Simulation summary

orthorhombic PbBa2F6(001) [Immm], 12.8 Å film / SOGGA / surface energy σ: 0.45 J/m²